Computed values

CrFe3Co4 [Fmm2] / r2SCAN (remark: doubtful: it includes the strain energy of another functional's geometry) / energy relative to the composition-weighted average of CrCo and FeCo in their Pmma forms: -21.53 meV/atom